r2SCAN+rVV10 predicts that a Ca5P3O12F(11-20)/Ag3PSe4(010) junction has a work of separation of 0.49 J/m², a shortest distance across of 2.37 Å and an interface dipole of -0.98 eV.
r2SCAN+rVV10 gives F-43m BAs(110) on Pnma LaLuO3(100) a work of separation of 1.78 J/m², a shortest distance across of 1.44 Å and an interface dipole of 2.43 eV.
r2SCAN+rVV10 gives a TaS2(0001)/SnNb2O6(100) junction (remark: this method failed a lab check: work of separation) a work of separation of 0.26 J/m².
r2SCAN+rVV10 predicts that Sc2O3(110) (bixbyite type) with a CuPd(110) overlayer (remark: this method failed a lab check: a work of adhesion's change between two substrates) has a work of separation of 1.24 J/m², a work of adhesion (at most twice the metal's surface energy) of 1.24 J/m² and a contact angle of 111 degrees.
r2SCAN+rVV10 gives NiSi(011) (MnP type) with an Ag(111) overlayer a work of separation of 2.21 J/m², a work of adhesion (at most twice the metal's surface energy) of 2.21 J/m², a contact angle of 39 degrees and a spacing of 1.95 Å.
r2SCAN+rVV10 predicts that a NaErS2(10-14)/SiS2(010) junction has a work of separation of 0.38 J/m², a shortest distance across of 2.93 Å and an interface dipole of 0.45 eV.
r2SCAN+rVV10 predicts that a Ti(0001)/NbGe2(0001) junction has a work of separation of 4.90 J/m², a shortest distance across of 2.67 Å and a contact potential of 0.49 eV.
r2SCAN+rVV10 predicts that MgO(001) (rock salt type) with a Pt3Sn(111) overlayer (remark: this method failed a lab check: a work of adhesion's change between two substrates) has a work of separation of 0.85 J/m², a work of adhesion (at most twice the metal's surface energy) of 0.85 J/m² and a contact angle of 120 degrees.
r2SCAN+rVV10 gives Ta2O5(110) (B-type pentoxide type) with a Pb(001) overlayer (remark: this method failed a lab check: a work of adhesion's change between two substrates) a work of separation of 0.54 J/m², a work of adhesion (at most twice the metal's surface energy) of 0.54 J/m² and a contact angle of 80 degrees.
r2SCAN+rVV10 gives a Ni3S2(10-11)/PaN(100) junction a work of separation of 2.62 J/m², a shortest distance across of 1.99 Å and a contact potential of 2.05 eV.
r2SCAN+rVV10 predicts that a Hf(10-11)/Ni3N(11-21) junction has a work of separation of 5.69 J/m², a shortest distance across of 2.07 Å and a contact potential of -1.17 eV.
r2SCAN+rVV10 gives a SiC(110) (F-43m)/BaCu2Se2(001) junction a work of separation of 1.85 J/m², a shortest distance across of 1.96 Å and an interface dipole of 0.17 eV.
r2SCAN+rVV10 predicts that a Ba3MgNb2O9(11-20)/Ba3As14(010) junction has a work of separation of 0.90 J/m², a shortest distance across of 2.46 Å and an interface dipole of -0.51 eV.
r2SCAN+rVV10 gives an AlP(110)/LaBr3(11-20) junction a work of separation of 0.25 J/m², a shortest distance across of 2.46 Å and an interface dipole of 0.65 eV.
r2SCAN+rVV10 gives a WC(10-10)/Cu2ZnGeTe4(001) junction (remark: this method failed a lab check: work of separation) a work of separation of 1.25 J/m².
r2SCAN+rVV10 gives HfO2(110) (polar orthorhombic hafnia structure) with a Nb(110) overlayer (remark: this method failed a lab check: a work of adhesion's change between two substrates) a work of separation of 2.13 J/m², a work of adhesion (at most twice the metal's surface energy) of 2.13 J/m² and a contact angle of 98 degrees.